DFT results

Ga-Zn-O in the amorphous phase (Ga:Zn at. ratio 1:5), Zn atom (neighbours O at 1.92, 1.96 and 1.99 Å; H at 1.61 Å; nearest metal Zn at 2.84 Å; 1.61 Å from the defect) at an O vacancy holding two H (charge 0; as two H on metals; the missing O was bonded to 4 Zn; nearest metals Zn at 1.6 Å, Zn at 2.1 Å, Zn at 2.1 Å, Zn at 2.7 Å and Zn at 3.5 Å) by HSE06 on r²SCAN geometries (remark: such values missed their lab check; a learned potential made the glass; includes a lasting rearrangement of the glass) → quadrupole coupling C_Q of ⁶⁷Zn 14.9 MHz, field-gradient asymmetry η 0.59
Ga-Zn-O in the amorphous phase (Ga:Zn at. ratio 1:2), Zn atom (bonded to 4 O at 1.90 to 2.02 Å), defect-free, quenched sample 5 by LAK on r²SCAN geometries (remark: such values missed their lab check; a learned potential made the glass) → quadrupole coupling C_Q of ⁶⁷Zn -17.8 MHz